crystal	symmetry	theory	result
ordered Hf0.5Zr0.5Si	Pmn21	r2SCAN meta-GGA	worst-axis resistivity scaling figure of merit ρ_0 × λ 34.9 ×10⁻¹⁶ Ω m²
Pt2CoLa8	C2/m	r2SCAN meta-GGA	incompressibility 29 GPa
Ni2Mn3SbP6O24	P1	r²SCAN+U shifted to the HSE06 gap	n(0) 1.77; high-frequency dielectric constant 3.13; refractive index n (λ = 589 nm) 1.82; Δn(λ → ∞) 0.058; optical birefringence at 589 nm 0.066; direct absorption edge (α = 1 μm⁻¹) 2.84 eV
Fe2PoBr8	C2/m	r²SCAN+U+rVV10	net spin moment 0.00 Bohr magnetons per atom
Tc7U4Si6	Im-3m	r2SCAN meta-GGA	V_zz(Si) 0.66 ×10²¹ V/m²; silicon electric field gradient (EFG) asymmetry parameter 0.00
Ca3SbO6	C2/m	HSE06 hybrid DFT	calculated bandgap E_g for a single spin orientation 5.62 eV
Au5Ag6Cu	Immm	r2SCAN meta-GGA	formation enthalpy -0.05 eV per atom
C12H8CdCl2N2	C2/c	HSE06 hybrid DFT	calculated minimum direct band gap 3.55 eV; calculated energy gap including spin-orbit interaction 3.53 eV
RhNiSc3	P21/m	r2SCAN meta-GGA	Re ε_r at 633 nm wavelength -0.87; imaginary part of the dielectric constant at a wavelength of 633 nm 19
BaSrCu2O4	Amm2	r²SCAN+U	number of electrons in occupied 5p states per Ba atom 5.8; barium 5p band centre (filled states only, valence band top at zero) -10.99 eV; number of electrons in occupied 3d states per Cu atom 9.3; copper 3d band centre (filled states only, valence band top at zero) -3.92 eV; number of electrons in occupied 2p states per O atom 5.3; oxygen 2p band centre (filled states only, valence band top at zero) -2.46 eV
CsNaNiH6	P312	r²SCAN shifted to the HSE06 gap	direct absorption edge (α = 1 μm⁻¹) 5.14 eV; calculated absorption edge offset above E_g 0.43 eV; direct absorption edge (α = 10 μm⁻¹) 5.45 eV; direct absorption coefficient at 589 nm 0.00 per μm; theoretical maximum power conversion efficiency of a 0.5 μm thick solar cell from direct absorption 0.0 %
PdNiZnO4	Imma	r²SCAN+U	calculated minimum direct band gap 0.18 eV